r2SCAN ΔSCF on r2SCAN+rVV10 geometries predicts that a Zn atom (bonded to 2 C, and to 2 O of the surface) of intact adsorbed ZnEt2 on bare monoclinic HfO2(001) (coverage 0.95 per nm²) (remark: its lab check passed, but had no case like this; the surface is metastable, as it has a lower form; its calibration, in a metal, may not carry over) has a Zn 2p3/2 BE (vs. E_vac of the adsorbate-free surface, one-point calibration to experiment) of 1026.85 eV. r2SCAN ΔSCF on r2SCAN+rVV10 geometries gives a surface O atom (bonded to 3 Zr, and to Zr of the adsorbate; 0.3 Å below the adsorbate-free surface's top heavy atom) beside intact adsorbed ZrCp(NMe2)3 on clean m-ZrO2(-111) (adsorbed at an areal density of 0.75/nm²) (remark: its lab check passed, but had no case like this) an O 1s BE (vs. E_vac of the adsorbate-free surface, one-point calibration to experiment) of 535.39 eV, an O 1s relative binding energy (substrate line set to zero) of 0.24 eV, a ΔBE_initial(O 1s) vs. substrate peak of 0.27 eV and a ΔBE_final(O 1s) vs. substrate peak of -0.03 eV. HSE06 ΔSCF on r2SCAN geometries gives a metal with a share of the trapped electrons at an O vacancy holding one H (charge -1; with two electrons trapped on metals) in amorphous indium zinc oxide with an atomic In:Zn ratio of 1:1 (remark: not checked against measurements; a learned potential made the glass; without the cell's charged background, about 0.2 eV higher per unit of positive charge; most sites may ionize in a larger cell; some sites aren't minima in HSE06; most sites are probably less stable than at charge +1) a mean In 3d core-level binding-energy shift over 20 In sites (relative to the In mean in the defect-free film) of -0.51 eV, a lowest In 3d binding energy shift among 20 In sites with respect to the In average in the defect-free film of -0.95 eV, an In 3d chemical shift with respect to the average In 3d binding energy in the defect-free film, highest of 20 sites where that atom is indium of -0.03 eV, an In 3d ⟨ΔEb⟩ over the 10 sites with bonds to 4 O (zero at the mean In binding energy of the film without defects) of -0.50 eV and an In 3d ⟨ΔEb⟩ over the 4 sites with bonds to 5 O (zero at the mean In binding energy of the film without defects) of -0.58 eV. PBE0-D3(BJ) on r2SCAN+rVV10 geometries gives one triplet O2 molecule in borosilicate glass with four B to 15 Si (modelled as Si30B8O72) (at one cell's lowest site, centred 3.38 Å from the nearest atom of the undisturbed glass, closest contact O to O 3.15 Å) (remark: not checked against measurements; the glass is a bond-switching model; the search can miss sites where the gas takes an electron or reacts) an incorporation energy relative to the isolated gas species (negative if bound) of -0.24 eV.